formula	case	method	remark	result
a 5-layer stack of BN in Ab Ba Cb Bc Cb stacking	sites lettered from the bottom, anions in capitals	r2SCAN+rVV10	not checked against measurements	E_VBM − E_vac (top-side vacuum, k at 0.93 of Γ→K) -6.091 eV; wavefunction weight on layer 1 from the bottom at the valence band edge Ev 0.00 %; wavefunction weight on layer 2 from the bottom at the valence band edge Ev 1 %; wavefunction weight on layer 3 from the bottom at the valence band edge Ev 21 %; wavefunction weight on layer 4 from the bottom at the valence band edge Ev 44 %; wavefunction weight on layer 5 from the bottom at the valence band edge Ev 34 %
a 4-layer stack of WSe2 in AbA BcB CbC AcA stacking	sites lettered from the bottom, anions in capitals	HSE06 on r2SCAN+rVV10 geometries	not checked against measurements	valence band maximum at the Γ point with respect to the top-surface vacuum level -5.225 eV; wavefunction weight on layer 1 from the bottom at the valence band edge Ev 9 %; wavefunction weight on layer 2 from the bottom at the valence band edge Ev 41 %; wavefunction weight on layer 3 from the bottom at the valence band edge Ev 41 %; wavefunction weight on layer 4 from the bottom at the valence band edge Ev 9 %; conduction band edge at a fraction 0.53 of the path from Γ to K with respect to the vacuum level above the slab -3.552 eV
3R-stacked bilayer MoS2 (AbA BcB)	compressive normal stress of 1 GPa across the layers, letters run bottom to top, capital letters denote anions	optB86b-vdW	not checked against measurements	VBM relative to the vacuum level above -5.629 eV; conduction band minimum relative to the top vacuum level -4.436 eV
a 5-layer stack of WS2 in AbA CaC AcA CbC BcB stacking	sites lettered from the bottom, anions in capitals	rev-vdW-DF2	not checked against measurements	VBM relative to the vacuum level above -5.399 eV; conduction band minimum relative to the top vacuum level -4.335 eV
stack of α-In2Se3 (fourfold side down), α-In2Se3 (fourfold side down) and α-In2Se3 (fourfold side up) (bottom to top) in AbBcA BcCaB CbAaC stacking	site letters run upward through the stack, cations lowercase and anions uppercase	DFT-LDA	not checked against measurements; rough, as the gap is nearly or fully closed	VBM relative to the vacuum level above -5.068 eV; conduction band minimum relative to the top vacuum level -5.170 eV
a 4-layer stack of InSe in AbbA BccB CbbC BccB stacking	sites lettered from the bottom, anions in capitals	optB86b-vdW	not checked against measurements	VBM relative to the vacuum level above -5.631 eV; conduction band minimum relative to the top vacuum level -4.935 eV
single layer of Ga2Se3 adopting an α-In2Se3-type lattice	ε_biaxial = -4%, optimised from a polar initial guess, 4-coordinated metal side down and 6-coordinated side up	r2SCAN+rVV10	not checked against measurements	VB maximum at 0.23 of the Γ-to-M segment (upper vacuum level set to zero) -5.979 eV; E_CBM(M) − E_vac (top side) -4.744 eV
AbA BcB AbA polytype of 3-layer MoSe2	site letters run upward through the stack, cations lowercase and anions uppercase	optB86b-vdW	not checked against measurements	VBM relative to the vacuum level above -5.200 eV; conduction band minimum relative to the top vacuum level -4.161 eV
bilayer of H-MoSTe (S-Mo-Te from the bottom) on WSe2 in AbA BcB stacking	atomic planes listed from the bottom, A/B/C for anions, layers strained to share one in-plane unit cell	optB86b-vdW	not checked against measurements	VBM relative to the vacuum level above -3.845 eV; conduction band minimum relative to the top vacuum level -3.472 eV
bilayer HfS2 stacked AbC AcB with one layer rotated in plane by 180°	+4% in-plane biaxial strain, sites labeled bottom to top, uppercase for anions and lowercase for cations	HSE06 on r2SCAN+rVV10 geometries	not checked against measurements	E_VBM − E_vac (top-side vacuum, k at 0.29 of Γ→K) -7.141 eV; wavefunction weight on layer 1 from the bottom at the valence band edge Ev 49 %; wavefunction weight on layer 2 from the bottom at the valence band edge Ev 51 %; E_CBM(M) − E_vac (top side) -4.775 eV; fraction of the CBM probability density in layer 1 from the bottom 59 %; fraction of the CBM probability density in layer 2 from the bottom 41 %
a parallel bilayer of H-MoTe2 in AbA BcB stacking	at -2% biaxial strain, sites lettered from the bottom, anions in capitals	r2SCAN+rVV10	not checked against measurements	E_VBM(K) − E_vac (top side) -4.989 eV; wavefunction weight on layer 1 from the bottom at the valence band edge Ev 1 %; wavefunction weight on layer 2 from the bottom at the valence band edge Ev 99 %; conduction band edge at a fraction 0.58 of the path from Γ to K with respect to the vacuum level above the slab -3.891 eV; fraction of the CBM probability density in layer 1 from the bottom 58 %; fraction of the CBM probability density in layer 2 from the bottom 42 %
parallel bilayer of MgCl2 on H-MoTe2 in AbA CaB stacking	atomic planes listed from the bottom, A/B/C for anions, layers strained to share one in-plane unit cell	rev-vdW-DF2	not checked against measurements	VBM relative to the vacuum level above -4.951 eV; conduction band minimum relative to the top vacuum level -3.890 eV
MoSSe on MoSe2 (bilayer, AbA BcB, Se-Mo-S bottom to top)	atomic planes listed from the bottom, A/B/C for anions, layers strained to share one in-plane unit cell	optB86b-vdW	not checked against measurements	VBM relative to the vacuum level above -6.027 eV; conduction band minimum relative to the top vacuum level -4.843 eV
single-layer MoS2 stacked on polar single-layer CuBiP2S6	2×2 on 1×1 unit cells, mismatch taken up by the polar layer, its dipole directed away from MoS2, which is on the side opposite the Cu atoms	HSE06 on r2SCAN+rVV10 geometries	not checked against measurements	valence band maximum relative to the vacuum above (at Γ in the supercell's folded zone) -6.317 eV; wavefunction weight on layer 1 from the bottom at the valence band edge Ev 7 %; wavefunction weight on layer 2 from the bottom at the valence band edge Ev 93 %; conduction band minimum relative to the vacuum above (at K in the supercell's folded zone) -4.213 eV; fraction of the CBM probability density in layer 1 from the bottom 0.00 %; fraction of the CBM probability density in layer 2 from the bottom 100 %